Task: estimate the r²SCAN+rVV10 result for the 121Sb Mössbauer spectrum of trigonal Cl6HgSbV (P312).
Answer: isomeric shift of Sb referred to InSb -10.25 mm/s, Sb quadrupole interaction eQV_zz -1.02 mm/s, main component V_zz of the EFG tensor at Sb 2.33 ×10²¹ V/m² and η_Q(Sb) 0.00

Q: What does r2SCAN give for orthorhombic Pd3SiSr (Imma)?
A: The reflectivity (450 nm) is 53 %, the reflectivity (550 nm) is 51 %, the reflectivity (633 nm) is 51 % and the reflectivity (650 nm) is 50 %.

Task: estimate the r²SCAN shifted to the HSE06 gap result for trigonal BiInMoO6 (P-31c).
Answer: static refractive index n(0) 2.58, clamped-ion dielectric permittivity ε(∞) 6.68, refractive index at a wavelength of 589 nm 2.91, birefringence in the long-wavelength limit 0.022, birefringence (λ = 589 nm) 0.045 and direct absorption onset at α = 1 μm⁻¹ 2.50 eV

Q: What does r2SCAN give for hexagonal InScSr (P6_3/mmc)?
A: The calculated E_g is 0.00 eV.